1. SnBaP₂Se₆ in P2₁: r2SCAN+rVV10 net magnetic moment μ 0.00 μB per atom
2. W₂LuNaO₈ in I4̄: r2SCAN net magnetic moment μ 0.00 μB per atom
3. LiSbS₂ in C2/m: r2SCAN+rVV10 net magnetic moment μ 0.00 μB per atom
4. Pb₃Zr₅Te in P6₃/mcm: PBEsol net magnetic moment μ 0.00 μB per atom
5. Be₂Cs₃I₇ in P6₃: r2SCAN+rVV10 net magnetic moment μ 0.00 μB per atom
6. BaSiSe3 in Cmc21: r2SCAN+rVV10 net magnetic moment μ 0.00 μB per atom
7. SrNaAs in Pnma: HSE06+D3 net magnetic moment μ 0.00 μB per atom
8. SnAgSb in P2₁3: PBEsol net magnetic moment μ 0.00 μB per atom
9. AlSc₃O in Pm3̄m: r2SCAN net magnetic moment μ 0.00 μB per atom
10. Ru₂TaTi in R3̄m: r2SCAN net magnetic moment μ 0.00 μB per atom
11. TaSr₃LiO₆ in R3̄c: HSE06 net magnetic moment μ 0.00 μB per atom
12. MgBi₂GeO₆ in R3: r2SCAN net magnetic moment μ 0.00 μB per atom
13. FrAl3O5 in C2/c: r2SCAN net magnetic moment μ 0.00 μB per atom
14. SnZrPt₂ in P6₃/mmc: r2SCAN net magnetic moment μ 0.00 μB per atom
15. La₂IO₆Cl in P1: r2SCAN net magnetic moment μ 0.00 μB per atom
16. GaSnGeP in R3m: HSE06 net magnetic moment μ 0.00 μB per atom
17. AlCuLi₂Si₂ in P4̄m2: r2SCAN net magnetic moment μ 0.00 μB per atom
18. defect chalcopyrite CdAl2Te4 in I-4: r2SCAN net magnetic moment μ 0.00 μB per atom
19. K2Ti3O7 in P21/m: r2SCAN+rVV10 net magnetic moment μ 0.00 μB per atom
20. CuPS in Pnma: r2SCAN net magnetic moment μ 0.00 μB per atom
21. HeBiCl₃ in R3c: r2SCAN+rVV10 net magnetic moment μ 0.00 μB per atom
22. Chevrel phase LiMo6Se8 in R-3: r2SCAN (remark: the magnetic order is undecided) net magnetic moment μ 0.04 μB per atom
23. GaZnSrP₂ in R3̄m: r2SCAN net magnetic moment μ 0.00 μB per atom
24. RbAu4In2 in I4/mcm: r2SCAN+rVV10 net magnetic moment μ 0.00 μB per atom